DFT results

- amorphous InGaZnO_x (In/Ga/Zn molar ratio 1/3/2), O atom (bonded to 2 In and 1 Ga; 2.89 Å from the defect) at an O vacancy holding one H (charge +1; as H on metal; the missing O was bonded to 2 In, 1 Ga and 1 Zn; nearest metals In at 2.0 Å, Zn at 2.1 Å, In at 2.4 Å, Ga at 3.0 Å and Ga at 3.3 Å): HSE06 on r2SCAN geometries (remark: such values missed their lab check; a learned potential made the glass) ¹⁷O quadrupole coupling constant (C_Q) 4.06 MHz
- 4H-silicon carbide, As_Si–B_C center, 4H polytype, charge +1, spin 1/2, on the quasi-cubic site of C and the quasi-cubic site of Si, about C1 symmetry, nucleus: B with 3 Si at 1.93 to 2.00 Å and 1 As at 1.94 Å, part of the defect and with the most spin: HSE (remark: probably depends on the cell's size; in a test radical the isotropic part was over 25% off the all-electron value) A(¹¹B) principal value (smallest in magnitude) -11.5 MHz, intermediate-magnitude principal value of A(¹¹B) -11.9 MHz, largest-magnitude principal value of A(¹¹B) 52.5 MHz, core contribution to A_iso(¹¹B) -28.2 MHz
- the reaction Ir(C2H4)2(Cp)* → Ir(C2H4)2* + (Cp)* on Ir(111) precovered with 3.7 NH per nm², 1.61 nm² cell: optB88-vdW//rev-vdW-DF2 (remark: the same calculation in rev-vdW-DF2 missed its lab check on clean surfaces' barriers; the layer has a lower arrangement that the search missed; the search may have missed a lower arrangement of the layer; a lower path, on which other bonds change too, may exist; the clean surface's value is doubtful; the saddle is mainly another motion than the bond's breaking; it binds differently on the clean surface) transition-state energy relative to that on the clean surface, both referenced to the gas phase 1.06 eV
- In-Zn-O in the amorphous phase (In:Zn at. ratio 1:1), Zn atom (bonded to 4 O; 2.34 Å from the defect) at interstitial H (charge -1; as a hydroxyl; nearest metals Zn at 2.3 Å, Zn at 2.5 Å, In at 2.8 Å, Zn at 3.3 Å and In at 3.3 Å): LAK on r2SCAN geometries (remark: such values missed their lab check; a learned potential made the glass; it may ionize in a larger cell; metals trap two of the electrons, and in HSE06 such forms are almost never as stable as charge +1) ⁶⁷Zn NMR quadrupolar coupling parameter C_Q 31.9 MHz
- α-quartz silica, F_O–Sn_Si center, overall spin moment 1 μB when the defect charge is 0, 0 μB when it is -1, metastable arrangement when it is 0: r²SCAN (remark: it has rearranged away from the named sites; this method missed its lab check) acceptor ionization energy (0/-1) 3.41 eV, acceptor level (0/-1) below E_c 3.20 eV
- F-transfer step from adsorbed Al(CH3)F2 to the Pt(111) surface, Al(CH3)F2* → Al(CH3)F* + F*: rev-vdW-DF2 (remark: this method missed its lab check; the top lies below the separated reactants or products) E_TS relative to the gas-phase reactant -0.40 eV
- wurtzite beryllium oxide, B_Be, overall spin moment 0 μB when the defect charge is -3, 1 μB when it is -4, metastable arrangement when it is -3: HISS (remark: the same atoms are lower as another defect; an unsure charge correction; such values missed their lab check) vertical photoionization energy for electron emission from charge state -4 3.46 eV, E_em for hole capture at q = -4 (vertical, if radiative) 7.38 eV
- H_i in a-In-Ti-O (In:Ti = 5:1), averaged over O sites with O–In coordination number 3: r²SCAN (remark: a learned potential made the glass; not checked against measurements) energy referenced to the average over O sites, charge +1 -0.28 eV
- W on the Ru site at the Σ3 (111)[1-10] symmetric tilt grain boundary of CsCl-type RuAl, areal solute density 3.24 atoms/nm²: LAK + Landauer transport (remark: the same calculation in r2SCAN missed its lab check on pure metals' clean boundaries; may not be converged) additional specific resistance due to the solute 0.79 fΩ m², area-specific resistance 2.32 fΩ m², mean electron reflectivity 76.3 %, ballistic Landauer conductance per unit area 0.3286 ×10¹⁵ S/m²
- free-standing (101)-oriented film of polar orthorhombic HfO2 (Pmn21, 6 cation layers thick), indexed to 3.4 Å × 5.1 Å × 3.8 Å, 1 H2O on each surface per 26 Å² of cell area, surfaces labelled according to the as-cut polarization: r2SCAN on r2SCAN+rVV10 geometries (remark: not checked against measurements) bulk energy difference ΔE, parent phase minus monoclinic (P21/c) phase 125.0 meV per cation
- a Ga vacancy near the interface of HfO2 on GaN(0001), 0.9 Å into the GaN from interface 1, the Ga face, (0001), of GaN against HfO2, at a site bonded to 3 N + 1 O: TASK (remark: one site in one model; a metastable level in HSE06; the defect moves or rebonds away from this site; includes a wider rearrangement of the stack; not converged with the cell's size; the same calculation in HSE06 missed its lab check) E_t − E_v (+3/-2), GaN 1.35 eV, E_t − E_v (+1/0), GaN 2.28 eV
- GaN(0001) carrying 0.75 F per outermost Ga atom, with 1.9 N/nm² each replaced by 3 F, surface area of 1.05 nm² per cell: RPBE//r2SCAN+rVV10 (remark: the polar slab has an unscreened field) shift of the vacuum level from the unmodified surface, relative to the potential deep in the slab -0.21 eV
- vanadium trialuminide in I4/mmm, no. 139, D0₂₂, (001)[010] shear, other stress components relaxed: r²SCAN (remark: past the first instability in r2SCAN) minimum eigenvalue of the acoustic tensor at 24.5% shear strain 2.7 GPa
- V_OH defect (one H inside an O vacancy) in a-In-Ga-Sn-O with In:Ga:Sn = 4:1:1, averaged over sites, E_F = CBM, ½O2 and ½H2 references: HISS (remark: a learned potential made the glass; not checked against measurements) formation energy at charge +1 3.35 eV
- 2H-aluminum nitride, Ga_Al–Zn_Al center, charge +1, spin 1, about Cs symmetry, nucleus: N with 3 Al at 1.91 Å and 1 Zn at 2.15 Å, with the most spin: HSE principal component of A(¹⁴N) with the smallest absolute value -5.12 MHz, nitrogen-14 hyperfine interaction tensor eigenvalue with the middle absolute value -6.47 MHz, largest-magnitude principal value of the ¹⁴N hyperfine tensor 34.1 MHz, core spin-polarisation contribution to the ¹⁴N Fermi contact term -13.9 MHz
- reaction Zr(CH3NCH2)(N(CH3)2)2(Cp)* → Zr(N(CH3)2)2(Cp)* + CH3NCH2* on Al-terminated D023-ZrAl3(110): optB88-vdW//rev-vdW-DF2 (remark: the same calculation in rev-vdW-DF2 missed its lab check) activation barrier relative to the adsorbed reactant 0.73 eV